{"compound": "C8Mg3Sr", "space_group": "Cm, No. 8", "method": "RPA@r2SCAN", "formation energy per atom [eV/atom]": 0.17}